Task: estimate the r2SCAN result for Pd2CuAg6 in C2/m.
Answer: PDOS(EF) of palladium 4d orbitals per eV per atom of Pd 0.33, PDOS(EF) of copper 3d orbitals per eV per atom of Cu 0.070 and PDOS(EF) of silver 4d orbitals per eV per atom of Ag 0.044

Q: What does r2SCAN give for MgHf₃In₄ in Pmna?
A: The PDOS(EF) of hafnium 5d orbitals per eV per atom of Hf is 0.97, the PDOS(EF) of indium 5s orbitals per eV per atom of In is 0.024 and the PDOS(EF) of indium 5p orbitals per eV per atom of In is 0.16.

Q: What does r2SCAN give for Ti₆IrBi in Pm3̄?
A: The PDOS(EF) of titanium 3d orbitals per eV per atom of Ti is 1.22, the PDOS(EF) of iridium 5d orbitals per eV per atom of Ir is 0.30, the PDOS(EF) of bismuth 6s orbitals per eV per atom of Bi is 0.007 and the PDOS(EF) of bismuth 6p orbitals per eV per atom of Bi is 0.13.

Q: What does r2SCAN give for Sr₃PtAl₃Ge₂ in P6̄2m?
A: The PDOS(EF) of strontium 4d orbitals per eV per atom of Sr is 0.27, the PDOS(EF) of platinum 5d orbitals per eV per atom of Pt is 0.13, the PDOS(EF) of aluminum 3p orbitals per eV per atom of Al is 0.40, the PDOS(EF) of germanium 4s orbitals per eV per atom of Ge is 0.007 and the PDOS(EF) of germanium 4p orbitals per eV per atom of Ge is 0.42.

Task: estimate the r2SCAN result for RuCuZnGa in F4̄3m.
Answer: PDOS(EF) of ruthenium 4d orbitals per eV per atom of Ru 0.79, PDOS(EF) of copper 3d orbitals per eV per atom of Cu 0.13, PDOS(EF) of zinc 3d orbitals per eV per atom of Zn 0.015, PDOS(EF) of gallium 4s orbitals per eV per atom of Ga 0.037 and PDOS(EF) of gallium 4p orbitals per eV per atom of Ga 0.32

Task: estimate the r2SCAN result for Cu₇AgAu₄ in C2/m.
Answer: PDOS(EF) of copper 3d orbitals per eV per atom of Cu 0.091, PDOS(EF) of silver 4d orbitals per eV per atom of Ag 0.037 and PDOS(EF) of gold 5d orbitals per eV per atom of Au 0.069

Task: estimate the r2SCAN result for Lu₂AlSi₂ in Immm.
Answer: PDOS(EF) of lutetium 5d orbitals per eV per atom of Lu 0.68, PDOS(EF) of lutetium 4f orbitals per eV per atom of Lu 0.004, PDOS(EF) of aluminum 3p orbitals per eV per atom of Al 0.15 and PDOS(EF) of silicon 3p orbitals per eV per atom of Si 0.20

Task: estimate the r2SCAN result for Rh₅Ga₄Ge in P4/mmm.
Answer: PDOS(EF) of rhodium 4d orbitals per eV per atom of Rh 0.47, PDOS(EF) of gallium 4s orbitals per eV per atom of Ga 0.050, PDOS(EF) of gallium 4p orbitals per eV per atom of Ga 0.14, PDOS(EF) of germanium 4s orbitals per eV per atom of Ge 0.076 and PDOS(EF) of germanium 4p orbitals per eV per atom of Ge 0.25

Task: estimate the r2SCAN result for Sc₆Ga₂Sn in Immm.
Answer: PDOS(EF) of scandium 3d orbitals per eV per atom of Sc 1.07, PDOS(EF) of gallium 4s orbitals per eV per atom of Ga 0.008, PDOS(EF) of gallium 4p orbitals per eV per atom of Ga 0.19, PDOS(EF) of tin 5s orbitals per eV per atom of Sn 0.006 and PDOS(EF) of tin 5p orbitals per eV per atom of Sn 0.086

Task: estimate the r2SCAN result for Zr₃NbC₄ in Cmmm.
Answer: PDOS(EF) of zirconium 4d orbitals per eV per atom of Zr 0.19, PDOS(EF) of niobium 4d orbitals per eV per atom of Nb 0.36 and PDOS(EF) of carbon 2p orbitals per eV per atom of C 0.16

Task: estimate the r2SCAN result for BaNi₃Ge₂ in C2/m.
Answer: PDOS(EF) of barium 5d orbitals per eV per atom of Ba 0.48, PDOS(EF) of nickel 3d orbitals per eV per atom of Ni 0.62, PDOS(EF) of germanium 4s orbitals per eV per atom of Ge 0.030 and PDOS(EF) of germanium 4p orbitals per eV per atom of Ge 0.47

Q: What does r2SCAN give for Ta₂WMn in Fm3̄m?
A: The PDOS(EF) of tantalum 5d orbitals per eV per atom of Ta is 0.27, the PDOS(EF) of tungsten 5d orbitals per eV per atom of W is 0.38 and the PDOS(EF) of manganese 3d orbitals per eV per atom of Mn is 0.71.

Task: estimate the r2SCAN result for Zr₅TaN₆ in C2/m.
Answer: PDOS(EF) of zirconium 4d orbitals per eV per atom of Zr 0.52, PDOS(EF) of tantalum 5d orbitals per eV per atom of Ta 0.75 and PDOS(EF) of nitrogen 2p orbitals per eV per atom of N 0.12

Task: estimate the r2SCAN result for UIrPt₄ in F4̄3m.
Answer: PDOS(EF) of uranium 6d orbitals per eV per atom of U 0.18, PDOS(EF) of uranium 5f orbitals per eV per atom of U 1.98, PDOS(EF) of iridium 5d orbitals per eV per atom of Ir 1.27 and PDOS(EF) of platinum 5d orbitals per eV per atom of Pt 0.37

Q: What does r2SCAN give for La₂Cu₄AlSi₃ in P4̄m2?
A: The PDOS(EF) of lanthanum 5d orbitals per eV per atom of La is 0.54, the PDOS(EF) of lanthanum 4f orbitals per eV per atom of La is 0.075, the PDOS(EF) of copper 3d orbitals per eV per atom of Cu is 0.12, the PDOS(EF) of aluminum 3p orbitals per eV per atom of Al is 0.30 and the PDOS(EF) of silicon 3p orbitals per eV per atom of Si is 0.35.

Q: What does r2SCAN give for Ni₂PdPt in P4/mmm?
A: The PDOS(EF) of nickel 3d orbitals per eV per atom of Ni is 1.64, the PDOS(EF) of palladium 4d orbitals per eV per atom of Pd is 0.56 and the PDOS(EF) of platinum 5d orbitals per eV per atom of Pt is 0.59.